Cu₈Sn₂S₉ (space group P1) by PBEsol → density 4.95 g/cm³, states at Fermi level 0.42 per eV per atom
cubic Pb2ScNbO6 (space group Fm-3m) by r²SCAN → density 8.01 g/cm³, energy above competing phases 40 meV/atom, cohesive energy 5.79 eV/atom
Ba2SrBr6 (space group Immm) by r2SCAN+rVV10 → density 4.31 g/cm³, energy above competing phases 31 meV/atom, cohesive energy 4.18 eV/atom
La₃Cr₂N₆ (space group C2/m) by r²SCAN → density 6.72 g/cm³, energy above competing phases 110 meV/atom, cohesive energy 5.51 eV/atom, states at Fermi level 0.30 per eV per atom